{"formula": "lukkulaisvaaraite (Ag2Pd14Te9)", "xc": "HSE06 hybrid DFT", "computed Eg [eV]": 0.00}
{"formula": "Mn3O12P3Pb", "sg": "Imma", "xc": "HSE06 hybrid DFT", "computed Eg [eV]": 1.59}
{"formula": "CoErSi", "sg": "Pnma", "xc": "r2SCAN meta-GGA", "remark": "4f levels left out", "computed Eg [eV]": 0.00}
{"formula": "F6In2Si", "sg": "Fm-3m", "xc": "HSE06 hybrid DFT", "computed Eg [eV]": 4.69}
{"formula": "C21H14O5", "sg": "P-1", "xc": "r2SCAN+rVV10", "computed Eg [eV]": 2.39}
{"formula": "Ta6WFe5", "sg": "Cmmm", "xc": "r2SCAN meta-GGA", "computed Eg [eV]": 0.00}
{"formula": "Rb2RuCl2F4", "sg": "C2/m", "xc": "r2SCAN+rVV10", "computed Eg [eV]": 0.57}
{"formula": "GeO3Rb2", "sg": "P21/c", "xc": "HSE06 hybrid DFT", "computed Eg [eV]": 4.80}
{"formula": "Na2CdPd2O6", "sg": "C2/m", "xc": "HSE06 hybrid DFT", "computed Eg [eV]": 2.64}
{"formula": "VSe2", "sg": "R3m", "xc": "r2SCAN+rVV10", "computed Eg [eV]": 0.33}
{"formula": "SrGa2P2", "sg": "P21/c", "xc": "r2SCAN meta-GGA", "computed Eg [eV]": 1.47}
{"formula": "O2PuTeY", "sg": "I4mm", "xc": "r2SCAN meta-GGA", "computed Eg [eV]": 0.34}